DFT results

Hf0.5Zr0.5O2 + 6.25 at.% Sc (cation basis), orthorhombic Pbca, antipolar, with 1.56% of O sites empty to balance the dopant charge (relaxed lattice parameters and positions (zero stress), one Hf15Zr15Sc2O63 SQS, no configurational averaging) was studied in r²SCAN+rVV10, where its mean Bader net atomic charge on scandium equals 2.11 e, its mean Bader net atomic charge on hafnium equals 2.73 e, its mean Bader net atomic charge on zirconium equals 2.69 e and its mean Bader net atomic charge on oxygen equals -1.36 e.

gaseous PMe2(SMe) (name: (methanethiolato)dimethylphosphine) was studied in B2GP-PLYP-D3(BJ)//ωB97X-D3(BJ) (remark: not checked against measurements), where its first vertical ionization energy equals 8.45 eV and its adiabatic IE equals 7.64 eV.

A Zn atom (bonded to 4 O; to 5 O without the defect; 2.01 Å from the defect) at an O vacancy (charge +2; the missing O was bonded to 1 Ga and 3 Zn; nearest metals Zn at 2.0 Å, Zn at 2.5 Å, Zn at 2.7 Å, Ga at 2.8 Å and Ga at 3.1 Å) in amorphous 1:3:6 indium-gallium-zinc oxide was studied in LAK on r²SCAN geometries (remark: such values missed their lab check; a learned potential made the glass; includes a lasting rearrangement of the glass), where its ⁶⁷Zn quadrupolar coupling constant C_Q equals -14.3 MHz.

An O atom (bonded to 2 In and 2 Zn; 3.85 Å from the defect) at interstitial H (charge -1; as H on metal; nearest metals In at 1.8 Å, In at 2.0 Å, In at 2.8 Å, In at 3.0 Å and In at 3.4 Å) in amorphous 3:1:2 indium-gallium-zinc oxide was studied in LAK on r²SCAN geometries (remark: such values missed their lab check; a learned potential made the glass; usually not the lowest form at this charge; includes a lasting rearrangement of the glass), where its ¹⁷O NMR quadrupolar coupling parameter C_Q equals -2.05 MHz.

Within r²SCAN-D4//ωB97X-D3(BJ), gaseous MoO(acac)2 (name: bis(acetylacetonato)oxomolybdenum) (remark: not checked against measurements) is found to have a first vertical ionization energy of 5.39 eV, an adiabatic IE of 5.08 eV and a vertical electron affinity (VEA) of 0.64 eV.

SiH4 adsorbate on a bare m-HfO2(001) slab (coverage 0.95 per nm², reacted: split into SiH3 (on Hf and O) and H (on Hf), 1 Si-H bond opened) was studied in rev-vdW-DF2//r²SCAN+rVV10 (remark: not checked against measurements; the surface is metastable, as it has a lower form; other products may be lower), where its E_ads for reactive adsorption from the gas phase (negative if exothermic) equals -1.61 eV.

Within scalar-relativistic CCSD(T), an isolated neutral He–Br atom pair (lowest-energy state found, with respect to the isolated atoms) (remark: not checked against measurements) is found to have an interaction energy at a separation of 0.07 Å of 8451.7 eV, an interaction energy at a separation of 0.1 Å of 4951.8 eV, an interaction energy at a separation of 0.125 Å of 3448.1 eV, an interaction energy at a separation of 0.15 Å of 2504.6 eV, an interaction energy at a separation of 0.2 Å of 1431.7 eV and an interaction energy at a separation of 0.25 Å of 890.2 eV.

the gas-phase dissociative ionization e⁻ + Ir(C5Me5)(C2H4)2 → Ir(C2H4)2 + C5Me5⁺ + 2 e⁻ was studied in PBE0-D3(BJ)//ωB97X-D3(BJ) (remark: not checked against measurements), where its thermodynamic energy threshold E_thr at 0 K equals 10.53 eV.